1L-MoSi$_2$N$_4$ in contact with ZrTe$_2$ by r2SCAN+rVV10 with HSE06 band edges (remark: this method failed a lab check: a barrier's change between two contacts, against spectra) -> electron barrier height 1.359 eV, hole barrier height 1.018 eV
film of Pb$_2$ZrTiO$_6$(110) [perovskite (100)] on cubic CdS(100) by r2SCAN+rVV10 with HSE06 band edges -> valence band offset ΔE$_v$ (positive if lower in CdS) 0.10 eV
amorphous Al$_2$O$_3$ with a crystalline Nb$_3$Hf metal gate, with 2 O/nm² at the interface by r2SCAN with HSE06 band edges (remark: a learned potential made the glass; doubtful) -> hole barrier height 4.463 eV
In3Zn on amorphous Al2O3 by r²SCAN (remark: a learned potential made the glass) -> work function Φ of the detached electrode 3.914 eV, work of adhesion W$_{ad}$ for rigid separation 0.522 J m-2
Mo/GaN(0001) Schottky contact by r2SCAN with HSE06 band edges (remark: this method failed its lab check) -> electron barrier height 0.40 eV, hole barrier height 2.75 eV
LaCu$_2$/3C-SiC(100) Schottky contact by r²SCAN -> specific interfacial energy 1.38 J m-2
Zr3Au on InAlP2(001) by r2SCAN with HSE06 band edges (remark: this method failed its lab check) -> electron barrier height 1.08 eV, hole barrier height 1.15 eV
NbB(001) grown on Dy$_2$O$_3$(110) by r2SCAN+rVV10 (remark: this method failed a lab check: work of separation) -> ideal work of separation 1.73 J m-2
PtSi/ZnS(110) Schottky contact by r²SCAN -> specific interfacial energy 0.97 J m-2
Ac(111) grown on CdBr$_2$(0001) [4H polytype] by r2SCAN+rVV10 (remark: this method failed a lab check: work of separation) -> ideal work of separation 0.79 J m-2
GaN/In$_{0.0625}$Al$_{0.9375}$N interface (substrate: GaN(0001)) by HSE06 + spin-orbit coupling -> conduction band offset ΔE$_c$ (positive if lower in GaN) 0.978 eV, calculated bandgap of GaN 3.223 eV, calculated bandgap of In$_{0.0625}$Al$_{0.9375}$N 4.718 eV
VP(10$\bar{1}$0) grown on ScAlN$_2$(100) [wurtzite (11-20)] by r2SCAN+rVV10 (remark: this method failed a lab check: work of separation) -> ideal work of separation 1.87 J m-2
Ta$_2$O$_5$(100) grown on WN(0001) by r2SCAN+rVV10 (remark: an idealized interface; this method failed its lab check) -> clamped-ion inverse interface capacitance -1.5 m²/F, ΔEOT (frozen ions) -0.5 angstrom
Ca on BeTe(001) by r2SCAN with HSE06 band edges (remark: this method failed a lab check: a barrier's change between two contacts on one III–V crystal; this method failed a lab check: a barrier's change between two nitrides or other such compounds on Si or Ge) -> electron barrier height 0.86 eV, hole barrier height 1.54 eV
amorphous ZrO$_2$ with a largely disordered Ag$_3$La metal gate by r2SCAN with HSE06 band edges (remark: a learned potential made the glass; doubtful) -> hole barrier height 4.256 eV
P63/mmc C(0001) on Pnma Ca3AsN(110) by r2SCAN+rVV10 -> closest atomic contact across the interface 2.93 angstrom, interfacial dipole 2.03 eV